1. heavily doped Ge (Fd-3m) with V substituting for 1.56% of the host atoms (6.8×10²⁰ cm⁻³), periodic charge-neutral doping, pristine r2SCAN lattice constants, SOC not included, using the L-valley conduction band edge: LAK on r2SCAN geometries (remark: not checked against measurements) Fermi level below the valence band edge (undoped host with as many holes in jellium) 0.321 eV
2. AlSb (F-43m) with Si on 6.25% of the Sb sites (1.1×10²¹ cm⁻³), periodic array of neutral dopants, at the undoped r2SCAN+rVV10 lattice, no spin-orbit coupling: LAK on r2SCAN geometries (remark: not checked against measurements) Fermi level below the valence band edge (undoped host with as many holes in jellium) 0.280 eV
3. F-43m AlP containing 3.8×10²⁰ cm⁻³ of Be_Al defects (1.56% of Al sites), periodic neutral impurities, r2SCAN lattice of the undoped host, spin-orbit coupling neglected: LAK on r2SCAN geometries (remark: not checked against measurements) Fermi level below the valence band edge (undoped host with as many holes in rigid bands) 0.080 eV, density of states at the Fermi level (undoped host with as many holes in rigid bands) 7e+21 per eV per cm³
4. Si$_{3}$Ge (space group P-4m2) in which Tl replaces 1.04% of the Si atoms (3.8×10²⁰ cm⁻³), ordered (non-random) alloy, ordered array of neutral dopants, site adjacent to 2 Si and 2 Ge atoms, undoped-host r2SCAN cell, site point group C2v, SOC off: TASK on r2SCAN geometries (remark: not checked against measurements; another form is close in energy, and other methods may prefer it) Fermi level below the valence band edge 0.175 eV, Fermi level below the conduction band edge 0.787 eV
5. heavily doped SiGe (F-43m) with 1.56% substitution of Si by V ([V] = 3.7×10²⁰ cm⁻³), ordered alloy, neutral dopants in a periodic supercell, undoped r2SCAN lattice parameters, without SOC: r²SCAN (remark: not checked against measurements) Fermi level below the valence band edge (undoped host with as many holes in rigid bands) 0.190 eV, density of states at the Fermi level (undoped host with as many holes in rigid bands) 3e+21 per eV per cm³